Within PET-MAD-S 1.6 (machine-learned potential), Mo2IrAl9 [#149] is found to have a formation energy of -0.31 eV per atom.

Hf2RhAu3 [P4mm] was studied in HSE06, where its formation energy equals -0.75 eV per atom.